Simulation summary

MgIn (space group P-6m2) by r2SCAN meta-GGA => magnetic moment per atom 0.0 μ_B/atom